First-principles data

[PET-MAD-S 1.6 (machine-learned potential)] LiO3Ta (P4/mbm, #127): energy relative to the R3c phase = 109.0 meV atom⁻¹